Calculated properties

Formula & Symmetry & Case & Functional & Remark & Migration barrier for diffusion within the (001) plane (without zero-point energy) [eV] & Migration barrier for diffusion within the (001) plane (with zero-point energy from r2SCAN) [eV] \\
\hline
titanium diboride & P6/mmm & interstitial Cl diffusion & r2SCAN+rVV10 on rescaled r2SCAN geometries & not checked against measurements; one hop wasn't confirmed by a DFT saddle, so a barrier may be higher & 1.15 & 1.12 \\